- TaW2Mn4B4 (space group I4/mmm): r2SCAN energy advantage of parallel spin alignment over the best alternative arrangement 7 meV per magnetic atom